AgCuPS4 (space group I-4), -4.5% biaxial strain in the (001) plane, other dimensions held by AM05 → electronic DOS in a window of about ±0.2 eV centered on the Fermi energy 0.711 states/eV per atom
monoclinic ZrMoSi2 (space group P21/m, No. 11) by r2SCAN+SOC → electronic DOS in a window of about ±0.2 eV centered on the Fermi energy 0.406 states/eV per atom
tetragonal ordered Ge0.75Sn0.25Te (space group I-42m, No. 121) by DFT (PBEsol) → electronic DOS in a window of about ±0.2 eV centered on the Fermi energy 0.454 states/eV per atom
tetragonal Au3Zn (space group P4/mmm, No. 123) by r2SCAN+SOC → electronic DOS in a window of about ±0.2 eV centered on the Fermi energy 0.273 states/eV per atom, average v_F 11.18 10⁵ m/s
hexagonal SrHgSn (space group P63mc, No. 186), uniaxially strained by +2% along [0001], zero transverse strain by HSE06 hybrid DFT → electronic DOS in a window of about ±0.2 eV centered on the Fermi energy 0.096 states/eV per atom, ΔE vs. the undeformed cell 1.171 meV atom⁻¹, stress along the uniaxial loading direction (positive for tension) 0.559 GPa
tetragonal Ru4NiAl5 (space group P4/mmm, No. 123) by r2SCAN-L → electronic DOS in a window of about ±0.2 eV centered on the Fermi energy 0.651 states/eV per atom
tetragonal ScAuIn5 (space group P4/mmm, No. 123) by r2SCAN+D3(BJ)-ATM → electronic DOS in a window of about ±0.2 eV centered on the Fermi energy 0.433 states/eV per atom
tetragonal TaVSi2As2 (space group P4mm, No. 99) by MS-PBEl → electronic DOS in a window of about ±0.2 eV centered on the Fermi energy 0.236 states/eV per atom
TaCuIrAl (space group Pmmm) by r2SCAN meta-GGA → electronic DOS in a window of about ±0.2 eV centered on the Fermi energy 0.483 states/eV per atom, average v_F 5.680 10⁵ m/s
tetragonal ordered In0.5Ga0.5Te (space group P4/mmm, No. 123), under an applied pressure of 6 GPa by r2SCAN+rVV10 → electronic DOS in a window of about ±0.2 eV centered on the Fermi energy 0.401 states/eV per atom
2H-Ag, +6.75% shear, axes [0001] and [11-20] by HSE06 hybrid DFT → electronic DOS in a window of about ±0.2 eV centered on the Fermi energy 0.252 states/eV per atom, average v_F 14.63 10⁵ m/s, ΔE vs. the undeformed cell 5.364 meV atom⁻¹, tangential stress 1.662 GPa
tetragonal MgSc3Pt2 (space group P4/mmm, No. 123) by MS1 → electronic DOS in a window of about ±0.2 eV centered on the Fermi energy 0.561 states/eV per atom
Pt3Cu2Ge (space group Cmmm) by DFT-LDA → electronic DOS in a window of about ±0.2 eV centered on the Fermi energy 0.309 states/eV per atom
tetragonal Mo2Co2PtNi (space group P4/mmm, No. 123), in the Fe2Co2PtNi lattice by HLE17 → electronic DOS in a window of about ±0.2 eV centered on the Fermi energy 0.973 states/eV per atom
rhombohedral Si2Te3 (space group R-3m, No. 166) by PBEsol+SOC → electronic DOS in a window of about ±0.2 eV centered on the Fermi energy 0.468 states/eV per atom
tetragonal Ti2Co (space group I4/mcm, No. 140) by DFT (PBEsol) → electronic DOS in a window of about ±0.2 eV centered on the Fermi energy 1.363 states/eV per atom
tetragonal Zr2Ag3 (space group P4/nmm, No. 129), biaxial ε_∥ = -1%, (100) plane by DFT (PBEsol) → electronic DOS in a window of about ±0.2 eV centered on the Fermi energy 0.620 states/eV per atom, ΔE vs. the undeformed cell 0.874 meV atom⁻¹, average in-plane normal stress (+ tensile, − compressive) -0.763 GPa
hexagonal ZrHf2B6 (space group P6/mmm, No. 191) by r2SCAN+rVV10 → electronic DOS in a window of about ±0.2 eV centered on the Fermi energy 0.080 states/eV per atom
ZrNi2Si2 (space group I4/mmm) by BLYP → electronic DOS in a window of about ±0.2 eV centered on the Fermi energy 0.601 states/eV per atom
tetragonal TiPtAl2 (space group P4/mmm, No. 123) by r2SCAN+SOC → electronic DOS in a window of about ±0.2 eV centered on the Fermi energy 0.481 states/eV per atom
NiPdZn2As2 (space group P-4m2), +1.5% uniaxial strain along [100], other dimensions held by DFT (PBEsol) → electronic DOS in a window of about ±0.2 eV centered on the Fermi energy 0.345 states/eV per atom, ΔE vs. the undeformed cell 1.407 meV atom⁻¹, stress along the uniaxial loading direction (positive for tension) 2.049 GPa
tetragonal CuRh3 (space group I4/mmm, No. 139), in the IrRh3 lattice by WC → electronic DOS in a window of about ±0.2 eV centered on the Fermi energy 1.275 states/eV per atom, average v_F 2.948 10⁵ m/s
tetragonal RhIn2 (space group P4/mmm, No. 123) by AM05 → electronic DOS in a window of about ±0.2 eV centered on the Fermi energy 0.483 states/eV per atom, average v_F 7.193 10⁵ m/s
ZrNb2Mo (space group P4/mmm) by DFT-LDA → electronic DOS in a window of about ±0.2 eV centered on the Fermi energy 1.140 states/eV per atom, average v_F 4.513 10⁵ m/s
trigonal ZrNiCuAl (space group P-3m1, No. 164) by DFT-LDA → electronic DOS in a window of about ±0.2 eV centered on the Fermi energy 0.539 states/eV per atom
NiZnAl (space group P42/mmc) by TM → electronic DOS in a window of about ±0.2 eV centered on the Fermi energy 0.374 states/eV per atom
HfTa2N (space group P4/nmm) by vdW-DF → electronic DOS in a window of about ±0.2 eV centered on the Fermi energy 0.673 states/eV per atom
Ga5N3PAs (space group Imm2) by DFT (PBEsol) → electronic DOS in a window of about ±0.2 eV centered on the Fermi energy 0.074 states/eV per atom, Hill shear modulus 63.57 GPa, polycrystalline Young's modulus (Hill) 163.2 GPa, Voigt-Reuss-Hill Poisson ratio ν_VRH 0.284, hardness (Vickers, empirical estimate) 9.599 GPa, longitudinal sound speed in the polycrystalline material 6.145 km s⁻¹
trigonal ordered TiS0.5Se0.5Te (space group P3m1, No. 156), -3.6% (0001) biaxial strain, out-of-plane dimension fixed by OFR2 → electronic DOS in a window of about ±0.2 eV centered on the Fermi energy 0.447 states/eV per atom
hexagonal Y3LiAl3Ge2 (space group P-62m, No. 189) by HSE06 hybrid DFT → electronic DOS in a window of about ±0.2 eV centered on the Fermi energy 0.323 states/eV per atom
tetragonal ZrTaRu (space group I4mm, No. 107) by HSE12s → electronic DOS in a window of about ±0.2 eV centered on the Fermi energy 0.292 states/eV per atom, average v_F 7.153 10⁵ m/s
orthorhombic Ru3Rh (space group Pmm2, No. 25) by DFT-LDA → electronic DOS in a window of about ±0.2 eV centered on the Fermi energy 0.848 states/eV per atom, average v_F 5.299 10⁵ m/s